Simulation summary

## monoclinic indium germanate, Te-on-Ge substitution, 1-in-6 replacement
GGA-PBEsol results
substitution energy: 3.14 eV

## CdZnO2 in P-4m2, Al-on-Zn substitution, 1-in-8 replacement
BEEF-vdW results
substitution energy: -3.68 eV

## orthorhombic Cu2GeSe3 in Imm2, Sb substituting for Se (next to 3 Cu and 1 Ge), 1 in 15
GGA-PBEsol results
remark: doubtful: it relaxed to a cell whose proportions differ from the given one's by over 8%
substitution energy: 1.21 eV

## YScIn6 in P4/mmm, Pb substituting for In (next to 8 In and 4 Y), 1 in 24
LDA results
remark: doubtful: it includes the strain energy of another functional's geometry
substitution energy: 0.21 eV

## A15 niobium-tin, Hf-on-Nb substitution, 1-in-24 replacement
HSE results
remark: doubtful: it includes the strain energy of another functional's geometry
substitution energy: 0.15 eV

## Sc3Pd4Ag in R-3m, Cu-on-Pd substitution (next to 3 Ag, 6 Pd and 5 Sc), 1-in-16 replacement
WC results
remark: doubtful: it includes the strain energy of another functional's geometry
substitution energy: 1.20 eV

## La2Ir4AsP3 in P-4m2, Pb-on-As substitution, 1-in-4 replacement
GGA-PBEsol results
substitution energy: 3.03 eV

## infinite-layer CaCuO2, F-on-O substitution, 1-in-16 replacement
r2SCAN+D3(BJ) results
substitution energy: -1.31 eV

## Hf2ZnC in P63/mmc, B-on-C substitution, 1-in-8 replacement
MACE-MPA-0 (machine-learned potential) results
substitution energy: 1.20 eV

## zinc-blende mercury telluride, Ge-on-Hg substitution, 1-in-16 replacement
MACE-MPA-0+D3(BJ) (machine-learned potential) results
substitution energy: 0.96 eV

## Hf3Ge2 in P4/mbm, Ir-on-Ge substitution, 1-in-12 replacement
r²SCAN results
substitution energy: 0.41 eV

## Ba5Ga5Sn in P-6m2, Si-on-Ga substitution (3-fold site), 1-in-20 replacement
rev-vdW-DF2 results
remark: doubtful: it includes the strain energy of another functional's geometry
substitution energy: 0.38 eV

## rock-salt cadmium sulfide, Se-on-Cd substitution, 1-in-27 replacement
BLYP results
remark: doubtful: it includes the strain energy of another functional's geometry
substitution energy: 2.00 eV

## tetragonal barium tungstate, Cs-on-Ba substitution, 1-in-4 replacement
GGA-PBEsol results
substitution energy: 5.71 eV

## CaMg6La in P-6m2, Ag substituting for Mg (site 1 of 2), 1 in 36
GGA-PBEsol results
substitution energy: -0.29 eV

## MgSc4ZnO8 in R3m, In-on-Zn substitution, 1-in-4 replacement
HSE results
remark: doubtful: it includes the strain energy of another functional's geometry
substitution energy: 1.96 eV

## La2PtNi3As4 in C222, Ag-on-Ni substitution (5-fold site), 1-in-9 replacement
MACE-MPA-0 (machine-learned potential) results
substitution energy: 1.32 eV

## γ-Nb4N3 in I4/mmm, Al substituting for Nb (5-fold site), 1 in 20
GGA-PBEsol results
substitution energy: 0.89 eV

## Sc2SbBi in P63/mmc, Y-on-Sc substitution, 1-in-16 replacement
HSE results
remark: doubtful: it includes the strain energy of another functional's geometry
substitution energy: -0.34 eV

## La8Ge3Se5 in R-3m, S-on-Se substitution (site 1 of 3), 1-in-10 replacement
r²SCAN results
substitution energy: -0.26 eV

## Ba2ZnSi2O7 in C2/c, S substituting for O (site 4 of 4), 1 in 14
r2SCAN+D3(BJ) results
substitution energy: 3.20 eV

## La2MoO6 in P21/c, Cr-on-Mo substitution, 1-in-4 replacement
r²SCAN results
substitution energy: 2.52 eV

## delta-Pd2Al3, Rh-on-Al substitution (6-fold site), 1-in-27 replacement
MS-PBEl results
remark: doubtful: it includes the strain energy of another functional's geometry
substitution energy: 2.38 eV

## Sr2RhPtN in P4/mmm, C-on-N substitution, 1-in-6 replacement
GGA-PBEsol results
substitution energy: 2.03 eV

## Ru3Pt in P63/mmc, Cu-on-Ru substitution, 1-in-18 replacement
HSE results
substitution energy: 0.22 eV

## HfTi2GeO8 in Pmm2, Si-on-Ge substitution, 1-in-4 replacement
MACE-MPA-0 (machine-learned potential) results
substitution energy: -2.52 eV

## zinc aluminum telluride (ZnAl2Te4) in P-42m, Ga-on-Al substitution, 1-in-8 replacement
r2SCAN+rVV10 results
remark: doubtful: it includes the strain energy of another functional's geometry
substitution energy: 0.39 eV

## Fe5Al8 in I-43m, Ag substituting for Fe (13-fold site), 1 in 10
LDA results
remark: doubtful: it includes the strain energy of another functional's geometry
substitution energy: 0.91 eV

## Ta4AuSiC2 in P-6m2, Cd-on-Au substitution, 1-in-4 replacement
GGA-PBEsol results
substitution energy: 0.53 eV

## zinc-blende gallium phosphide in F-43m, B-on-Ga substitution, 1-in-27 replacement
GGA-PBEsol results
substitution energy: 1.16 eV

## NbVFe2 in P4/mmm, W-on-vanadium substitution, 1-in-8 replacement
r²SCAN results
remark: doubtful
substitution energy: 0.70 eV

## TaPt2Se5Te in Cm, S-on-Te substitution, 1-in-6 replacement
rev-vdW-DF2 results
remark: doubtful: it includes the strain energy of another functional's geometry
substitution energy: -1.16 eV